Computed values

BaPbWO6 (P312, No. 149) | HISS | calculated band gap 3.29 eV
magnesium orthovanadate (Cmce, No. 64), +3.6% uniaxial strain along [001] | PBEsol | energy relative to the unstrained cell 6.670 meV/atom | uniaxial stress, positive in tension 5.280 GPa
Sn3CdSSe3 (R3m, No. 160) | r2SCAN | energy of formation -0.47 eV/atom
CoAgCu3 (R3m, No. 160) | EAM (force field) | elastic constant C44 29.20 GPa | Poisson's ratio (Hill average) 0.384 | longitudinal speed of sound in a polycrystal 4.316 km/s | transverse speed of sound in a polycrystal 1.876 km/s | elastic Debye temperature 268.2 K
Sn7Ge3PbSi (P3m1, No. 156) | optPBE-vdW | density of states within about 0.4 eV of the Fermi level 0.135 states/eV per atom
NaScBi2O6 (R3) | r2SCAN | hole mass (harmonic mean over directions) 1.679 m_e
Hf2Mn3Fe (R-3m, No. 166) | PBEsol+DMFT | largest lasting moment of a d shell in the paramagnet 0.790 μB | largest instantaneous moment of a d shell 2.164 μB | mass enhancement of the quasiparticles 1.809
ordered La3Zn1.5Cd0.5 (Amm2, No. 38) | PBEsol | energy of formation -0.22 eV/atom